Simulation summary

[HSE12s] TaWRu4In2 [R-3m], 1 + 1 superlattice: electronic DOS in a window of about ±0.4 eV centered on the Fermi energy = 0.738 states/eV per atom
[PBEsol] CaAu2Sn2 [No. 12]: electronic DOS in a window of about ±0.4 eV centered on the Fermi energy = 0.361 states/eV per atom, arithmetic mean of the Voigt and Reuss shear moduli = 19.06 GPa, E_VRH = 52.53 GPa, highest Γ-point phonon frequency of the simulation cell = 168.5 cm-1, Poisson's ratio ν_H in the Hill approximation = 0.378, longitudinal sound speed in the polycrystalline material = 3.229 km/s
[MVS] MoWB4 [No. 160], SL with (m, n) = (1, 1): electronic DOS in a window of about ±0.4 eV centered on the Fermi energy = 0.278 states/eV per atom
[PBEsol] Hf4InGaC2 [No. 166], SL with (m, n) = (2, 2): electronic DOS in a window of about ±0.4 eV centered on the Fermi energy = 0.301 states/eV per atom
[HSE06] MnPtNi6 [No. 123], SL with (m, n) = (1, 1): electronic DOS in a window of about ±0.4 eV centered on the Fermi energy = 0.445 states/eV per atom, spin polarization P close to the Fermi level = -56.60 %, maximum local spin moment = 3.914 Bohr magnetons
[r2SCAN] BaSrGa6Al2 [No. 31], SL with (m, n) = (2, 2): electronic DOS in a window of about ±0.4 eV centered on the Fermi energy = 0.257 states/eV per atom
[PBEsol+D3(BJ)] HgSnSe [No. 67]: electronic DOS in a window of about ±0.4 eV centered on the Fermi energy = 0.173 states/eV per atom
[rSCAN] MgAu2Al [No. 194]: electronic DOS in a window of about ±0.4 eV centered on the Fermi energy = 0.207 states/eV per atom
[HSE06] NbMoNi6 [No. 187], SL with (m, n) = (1, 1): electronic DOS in a window of about ±0.4 eV centered on the Fermi energy = 0.435 states/eV per atom
[MS0] Ti2FeCoNi2GaAl [Pmm2], 1 + 1 superlattice: electronic DOS in a window of about ±0.4 eV centered on the Fermi energy = 0.337 states/eV per atom, spin polarization P close to the Fermi level = 78.52 %, maximum local spin moment = 1.356 Bohr magnetons
[optB86b-vdW] HfTiNb4 [No. 38], SL with (m, n) = (1, 1): electronic DOS in a window of about ±0.4 eV centered on the Fermi energy = 1.452 states/eV per atom
[LAK] PdPtNi2Ge2 [No. 11], SL with (m, n) = (2, 2): electronic DOS in a window of about ±0.4 eV centered on the Fermi energy = 0.229 states/eV per atom
[M06-SX] MoWSiGe3 [No. 38], SL with (m, n) = (1, 1): electronic DOS in a window of about ±0.4 eV centered on the Fermi energy = 0.077 states/eV per atom
[LDA] AlB2-type VB2 [No. 191]: electronic DOS in a window of about ±0.4 eV centered on the Fermi energy = 0.407 states/eV per atom
[PBEsol] CuNi [No. 187], SL with (m, n) = (1, 1): electronic DOS in a window of about ±0.4 eV centered on the Fermi energy = 1.197 states/eV per atom
[PBEsol] ZnSnGePBi [No. 1]: electronic DOS in a window of about ±0.4 eV centered on the Fermi energy = 0.218 states/eV per atom
[PBEsol] BaLa2Fe [No. 160]: electronic DOS in a window of about ±0.4 eV centered on the Fermi energy = 1.194 states/eV per atom
[PBEsol+SOC] Gd2BiO2 [I4/mmm]: electronic DOS in a window of about ±0.4 eV centered on the Fermi energy = 0.227 states/eV per atom, maximum local spin moment = 6.723 Bohr magnetons, maximum absolute site-resolved orbital moment m_orb = 0.042 Bohr magnetons
[PBEsol] MgCdTe2 [No. 59], SL with (m, n) = (2, 2): electronic DOS in a window of about ±0.4 eV centered on the Fermi energy = 0.327 states/eV per atom
[r2SCAN] TaPt3 [P-6m2]: electronic DOS in a window of about ±0.4 eV centered on the Fermi energy = 0.621 states/eV per atom
[PBEsol] CrFePt2 [No. 25] (remark: not the ground state; doubtful): electronic DOS in a window of about ±0.4 eV centered on the Fermi energy = 1.032 states/eV per atom, spin polarization P close to the Fermi level = -0.58 %, maximum local spin moment = 2.602 Bohr magnetons
[PBEsol] Cr6CoRh [No. 115], SL with (m, n) = (2, 2): electronic DOS in a window of about ±0.4 eV centered on the Fermi energy = 1.369 states/eV per atom, spin polarization P close to the Fermi level = -2.63 %, maximum local spin moment = 0.667 Bohr magnetons
[PBEsol] Gd4BiSbO4 [No. 59], SL with (m, n) = (2, 2): electronic DOS in a window of about ±0.4 eV centered on the Fermi energy = 0.142 states/eV per atom, spin polarization P close to the Fermi level = -10.76 %, maximum local spin moment = 6.827 Bohr magnetons
[r2SCAN] Mo2SiP [No. 26], SL with (m, n) = (1, 1) (remark: doubtful: the average over energy may be far from the value at the Fermi level itself, and can even change the other way): electronic DOS in a window of about ±0.4 eV centered on the Fermi energy = 0.489 states/eV per atom
[PBEsol] Ti4Co [I4/m]: electronic DOS in a window of about ±0.4 eV centered on the Fermi energy = 1.306 states/eV per atom
[WC] Zr3Ta3Ir2 [No. 155]: electronic DOS in a window of about ±0.4 eV centered on the Fermi energy = 0.828 states/eV per atom
[SOGGA11] BaPt2Cu2Au [No. 66]: electronic DOS in a window of about ±0.4 eV centered on the Fermi energy = 0.426 states/eV per atom
[r2SCAN] BaSr3In4As2P2 [I4mm], 1 + 1 superlattice: electronic DOS in a window of about ±0.4 eV centered on the Fermi energy = 0.267 states/eV per atom
[HSE06] FeAuGa2 [No. 51]: electronic DOS in a window of about ±0.4 eV centered on the Fermi energy = 0.276 states/eV per atom, spin polarization P close to the Fermi level = -10.70 %, maximum local spin moment = 2.651 Bohr magnetons
[vdW-DF-C09] HfZr2N [No. 36]: electronic DOS in a window of about ±0.4 eV centered on the Fermi energy = 0.676 states/eV per atom
[BLYP] Ni2In3 [No. 164]: electronic DOS in a window of about ±0.4 eV centered on the Fermi energy = 0.343 states/eV per atom
[PBEsol] Zr2GaC [No. 160]: electronic DOS in a window of about ±0.4 eV centered on the Fermi energy = 0.475 states/eV per atom